Within r²SCAN+rVV10, the etch step (*O)3Si(OH) + HF(g) + NH3(g) → (*O)2SiF(OH) + *OH + NH3(g) (HF breaking the Si-O back bond, with NH3 as the proton's relay) on hydroxylated α-cristobalite SiO2(101) surface with a single-silanol density of 4.9 OH/nm² (1.63 nm² surface cell) (remark: the saddle covers only a later part of the step) is found to have a zero-point vibrational energy correction to the TS energy, with separated reactants as the zero of energy of 0.20 eV.

The reaction Si-Si + H2 → Si-H + H-Si of one molecule with one Si-Si bond in amorphous SiO_x network with stoichiometry x = 1.75 (represented by Si40O70) (2.37 Å bond (chosen for low TS and low product), Si attacked with 3 O and 1 Si neighbours, leaving Si with 3 O and 1 Si neighbours at 107°, 110° and 112° to the bond) was studied in r²SCAN+rVV10 (remark: the glass is a bond-switching model; other bonds change too), where its ZPE(TS) − ZPE(free gas) − ZPE(empty glass) equals 0.12 eV.

The reaction Si-O + HBr → Si-Br + H-O of one molecule with one Si-O bond in amorphous SiOCN (hydrogen content 11 at.%, cell composition Si40O40N18C10H14) (for one representative 1.62 Å Si–O bond, attacked Si coordinated by 3 O and 1 N, leaving O by 2 Si, Si–O–Si angle 120°) was studied in r²SCAN+rVV10 (remark: the glass is a bond-switching model; the highest of 2 saddles; the attacked bond doesn't fully break; the search may have missed a lower form), where its ZPE(TS) − ZPE(free gas) − ZPE(empty glass) equals 0.03 eV.

The reaction Zn-O + HF → Zn-F + H-O of one molecule with one Zn-O bond in amorphous Zn2SiO4 network (one typical reaction site, bond length 2.05 Å, first shell of the attacked Zn: 4 O, of the leaving O: 1 Si and 2 Zn at 104° and 116° to the bond) was studied in r²SCAN+rVV10 (remark: a learned potential made the glass; other bonds change too; rough, as the saddle's unstable mode wasn't resolved), where its ZPE(TS) − ZPE(free gas) − ZPE(empty glass) equals 0.07 eV.

The reaction Si-O + HBr → Si-Br + H-O of one molecule with one Si-O bond in amorphous MgSiO3 network (one site chosen for a low-lying TS, bond length 1.64 Å, attacked Si neighbors: 4 O, leaving O neighbors: 2 Si + 1 Mg, angles to the bond: 124°, 130°) was studied in r²SCAN+rVV10 (remark: a learned potential made the glass; other bonds change too; rough, as the saddle's unstable mode wasn't resolved), where its ZPE(TS) − ZPE(free gas) − ZPE(empty glass) equals 0.12 eV.

Within r²SCAN+rVV10, the reaction Te-O + NH3 → Te-NH2 + H-O of one molecule with one Te-O bond in amorphous TeO2 network (one bond chosen as representative, 2.03 Å long, coordination 4 O at the attacked Te and 2 Te at the leaving O, angle at that O 123°) (remark: a learned potential made the glass; the attacked bond doesn't fully break) is found to have a ZPE(TS) − ZPE(free gas) − ZPE(empty glass) of 0.00 eV.

The reaction B-N + CH3OH → B-OCH3 + H-N of one molecule with one B-N bond in amorphous SiBCN (hydrogen content 8 at.%, cell composition Si28B24N54C8H10) (one B–N bond (1.46 Å) chosen for a low-lying TS, with 2 N and 1 C around the attacked B, and 1 B and 2 Si around the leaving N, whose other bonds lie at 109° and 114° to it) was studied in r²SCAN+rVV10 (remark: the glass is a bond-switching model; this glass's gap and easiest reactions may be those of defects; the attacked bond doesn't fully break), where its ZPE(TS) − ZPE(free gas) − ZPE(empty glass) equals -0.04 eV and its ΔE_ZPE for the reaction (starting from the free gas and the empty glass) equals 0.07 eV.

The reaction Si-O + HBr → Si-Br + H-O of one molecule with one Si-O bond in amorphous SiO2 with one OH group to six Si (modelled as Si36O75H6) (at one 1.61 Å bond picked for a low product, with the attacked Si bonded to 4 O, and the leaving O to 2 Si at an angle of 141° to the bond) was studied in r²SCAN+rVV10 (remark: the glass is a bond-switching model; rough, as the saddle's unstable mode wasn't resolved), where its ZPE(TS) − ZPE(free gas) − ZPE(empty glass) equals 0.08 eV.

The reaction O-H* + MgCp2 → O-Mg(C5H5)* + CpH (first ligand exchange) on hydroxylated m-HfO2(-111) (2.3 terminal OH, 2.3 bridging OH and 2.3 H2O per nm²) (1.31 nm² surface cell) was studied in r²SCAN+rVV10, where its ZPE correction to the apparent activation barrier, measured from the separated reactants equals -0.14 eV and its zero-point correction to ΔE_rxn, from the separated reactants to the separated products equals -0.05 eV.

Within r²SCAN+rVV10, the etch step (*Ge)SiI3 + I(g) → *Ge• + SiI4(g) (I• breaking the last Si-Ge back bond, from the Si side) on Ge(111) capped by a monolayer of H, one on each topmost Ge (1.25 nm² surface cell) (remark: without the halogen atom's spin-orbit coupling) is found to have a zero-point vibrational energy correction to the TS energy, with separated reactants as the zero of energy of -0.01 eV and a ZPVE correction to the adsorption energy before reaction of 0.01 eV.

Within r²SCAN+rVV10, the reaction Si-O + NH3 → Si-NH2 + H-O of one molecule with one Si-O bond in amorphous Hf2Si2O5N2 network (for a typical Si–O bond of 1.6 Å, with 2 O and 2 N neighbors on the attacked Si and 1 Si and 2 Hf on the leaving O, whose other bonds make angles of 94° and 154° with this bond) (remark: a learned potential made the glass; other bonds change too; the highest of 3 saddles; rough, as the saddle's unstable mode wasn't resolved; a higher saddle may lie on the way) is found to have a ZPE(TS) − ZPE(free gas) − ZPE(empty glass) of 0.09 eV.

Within r²SCAN+rVV10, the reaction Sr-O + NH3 → Sr-NH2 + H-O of one molecule with one Sr-O bond in amorphous SrTiO3 (at one 2.79 Å bond picked as typical, with the attacked Sr bonded to 8 O, and the leaving O to 3 Ti and 2 Sr at angles of 75°, 83°, 88° and 161° to the bond) (remark: a learned potential made the glass; other bonds change too; the attacked bond doesn't fully break) is found to have a ZPE(TS) − ZPE(free gas) − ZPE(empty glass) of -0.04 eV and a ΔE_ZPE for the reaction (starting from the free gas and the empty glass) of 0.11 eV.

Within r²SCAN+rVV10, the reaction P-O + HBr → P-Br + H-O of one molecule with one P-O bond in phosphosilicate glass with one P to eight Si (modelled as Si32P4O74) (at one 1.54 Å bond picked as typical, with the attacked P bonded to 4 O, and the leaving O to 1 P and 1 Si at an angle of 157° to the bond) (remark: the glass is a bond-switching model; rough, as the saddle's unstable mode wasn't resolved) is found to have a ZPE(TS) − ZPE(free gas) − ZPE(empty glass) of 0.10 eV.

Within r²SCAN+rVV10, the reaction Al-O + CH3OH → Al-OCH3 + H-O of one molecule with one Al-O bond in amorphous LaAlO3 network (at one 1.78 Å bond picked for a low transition state and for a low product, with the attacked Al bonded to 4 O, and the leaving O to 3 Al and 1 La at angles of 91°, 92° and 175° to the bond) (remark: a learned potential made the glass; other bonds change too; the attacked bond doesn't fully break) is found to have a ZPE(TS) − ZPE(free gas) − ZPE(empty glass) of 0.05 eV and a ΔE_ZPE for the reaction (starting from the free gas and the empty glass) of 0.12 eV.

Within r²SCAN+rVV10, the reaction Sn-O + CH3OH → Sn-OCH3 + H-O of one molecule with one Sn-O bond in amorphous SnO2 network (for cleavage of one 1.92 Å bond selected for a low transition-state energy, where the attacked Sn has 6 O neighbors and the departing O has 2 Sn neighbors, with an Sn–O–Sn angle of 140°) (remark: a learned potential made the glass; other bonds change too; rough, as the saddle's unstable mode wasn't resolved; the attacked bond doesn't fully break) is found to have a ZPE(TS) − ZPE(free gas) − ZPE(empty glass) of 0.11 eV.

The reaction S-S + HCl → S-Cl + H-S of one molecule with one S-S bond in amorphous GeS2 network (at a representative 2.06 Å bond whose attacked S binds 1 S and 1 Ge and whose leaving S binds 1 S and 1 Ge at 95° to the bond) was studied in r²SCAN+rVV10 (remark: a learned potential made the glass; other bonds change too; the highest of 2 saddles), where its ZPE(TS) − ZPE(free gas) − ZPE(empty glass) equals 0.00 eV.

The reaction Si-O + HBr → Si-Br + H-O of one molecule with one Si-O bond in amorphous silicon oxycarbide with 9% C and no H (modelled as Si42C10O64) (at one 1.63 Å bond picked as typical, with the attacked Si bonded to 4 O, and the leaving O to 2 Si at an angle of 134° to the bond) was studied in r²SCAN+rVV10 (remark: the glass is a bond-switching model; the attacked bond doesn't fully break), where its ZPE(TS) − ZPE(free gas) − ZPE(empty glass) equals 0.10 eV and its ΔE_ZPE for the reaction (starting from the free gas and the empty glass) equals 0.15 eV.

The reaction Ta-O + HBr → Ta-Br + H-O of one molecule with one Ta-O bond in amorphous Ta2O5 network (breaking one 1.9 Å bond picked so that both TS and product lie low in energy, where the target Ta has 5 bonds to O and the outgoing O has 2 to Ta meeting at 147°) was studied in r²SCAN+rVV10 (remark: a learned potential made the glass; the attacked bond doesn't fully break), where its ZPE(TS) − ZPE(free gas) − ZPE(empty glass) equals 0.02 eV.